Formula, Symmetry, Case, Theory, Result, lab value
TiSiN2O, Cc, -, PBE, a 9.606 Å; b-axis length 5.846 Å; lattice constant c 5.127 Å; ρ 2.767 g cm⁻³; mean nearest-neighbour distance 1.719 Å; β (conventional cell) 90.07 deg, -
SiO2, P6_322, at p = 4 GPa, PBE, a 4.877 Å; lattice constant c 8.589 Å; ρ 2.256 g cm⁻³; mean nearest-neighbour distance 1.612 Å; shortest Si nearest-neighbour distance 1.603 Å; longest Si bond length in the first coordination shell 1.621 Å, "SiO2 (amorphous, fused quartz fiber) at ambient pressure: density = 2.2 g/cm³; SiO2 (β-tridymite (intermediate), P6322) at ambient pressure: a = 5.01 Å"